[WC] SrZrRhAl [No. 216]: computed Eg^dir = 0.816 eV
[DFT-r2SCAN] BaScPd2Ga2 [No. 164], on the lattice of BaYPd2Ga2: computed energy band gap = 0.0 eV
[DFT-HSE06] MgPbSSe [No. 12]: unit cell dimension a = 13.68 Å, unit-cell edge length b = 4.008 Å, unit-cell parameter c = 6.908 Å, density = 6.089 g/cc, nearest-neighbor distance averaged over all atoms = 2.758 Å, cell angle beta (conventional cell) = 99.33 °
[TASK] LiCuS [No. 63]: computed energy band gap = 1.8 eV; vs measured: LiCuS (phase not stated): optical gap 2.5 eV (forbidden direct transition assumed, sputtered film, optical transmission and reflection)